Simulation summary

[DFT (r2SCAN)] perovskite neodymium scandate (remark: 4f moments left out): magnetic moment per atom = 0.0 μB/atom
[r2SCAN+U] orthorhombic NiTb2BaO5 (Immm, no. 71) (remark: 4f moments left out): magnetic moment per atom = 0.0 μB/atom
[DFT (r2SCAN)] tetragonal SnIr2Dy2 (P4/mbm, no. 127) (remark: 4f moments left out): magnetic moment per atom = 0.0 μB/atom
[HSE06+D3] orthorhombic Li2PO2N (Cmc21, no. 36): magnetic moment per atom = 0.0 μB/atom
[DFT (r2SCAN)] La2Cu2Ge3 (Cmcm): magnetic moment per atom = 0.0 μB/atom
[DFT (r2SCAN)] tetragonal thallium monoselenide: magnetic moment per atom = 0.0 μB/atom
[HSEsol] monoclinic In8Ag8OTe15 (C2, no. 5): magnetic moment per atom = 0.0 μB/atom
[DFT (r2SCAN)] monoclinic V6Sr8O19 (C2/m, no. 12) (remark: the magnetic order is undecided): magnetic moment per atom = 0.2 μB/atom
[DFT (r2SCAN)] HfZr2Sb (I-4): magnetic moment per atom = 0.0 μB/atom
[DFT (r2SCAN)] hexagonal Co2Ca2Cl (P63/mmc, no. 194) (remark: the magnetic order is undecided): magnetic moment per atom = 0.0 μB/atom
[r2SCAN+rVV10] hexagonal KHgNO3Br2 (P63/mmc, no. 194): magnetic moment per atom = 0.0 μB/atom
[DFT (r2SCAN)] orthorhombic Sn7Ag24Rh (Imm2, no. 44): magnetic moment per atom = 0.0 μB/atom